Simulation summary

According to PET-OMAD-S (machine-learned potential), Al3PAs2 (P3m1) (at 3 GPa) has a mean lattice thermal conductivity at 300 K of 40.78 W/(m K), a lattice thermal conductivity across the c axis at 300 K of 44.61 W/(m K), a lattice thermal conductivity along the c axis at 300 K of 33.12 W/(m K) and a mean lattice thermal conductivity at 300 K with a single isotope of each element of 40.78 W/(m K). At the r²SCAN level, B3 magnesium selenide shows a mean lattice thermal conductivity at 300 K of 26.59 W/(m K) and a mean lattice thermal conductivity at 300 K with a single isotope of each element of 29.54 W/(m K).